crystal; space group; theory; remark; mean distance from Li to its 6 nearest neighbours [Å]
Na3LiB2F10; #12; r2SCAN; doubtful: two programs disagree under PBEsol; 2.166